DFT results

DFT (r2SCAN) run on amorphous InGaZnO₄ with a low mass density of 4.75 g cm⁻³, In atom (neighbours O at 2.05, 2.07, 2.10, 2.18 and 2.28 Å; nearest metal Zn at 3.00 Å; 3.04 Å from the defect) at interstitial H (charge 0; as H on metal; nearest metals Zn at 1.7 Å, In at 2.6 Å, In at 2.8 Å, In at 3.0 Å and Ga at 3.2 Å) (remark: a learned potential made the glass; the structure isn't a minimum in HSE06; this form is never the stable one in HSE06) finished: net s spin on the atom (in its PAW sphere) = -0.001 electrons, net p spin on the atom (in its PAW sphere) = -0.001 electrons, net d spin on the atom (in its PAW sphere) = 0.000 electrons